tetragonal CuBe<sub>2</sub>GaTe<sub>4</sub> (I-4) by HSE06 → theoretical E<sub>g</sub> 1.61 eV
Mg3Al2N4 (C2/c) by HSE06 → E<sub>f</sub> -1.01 eV atom⁻¹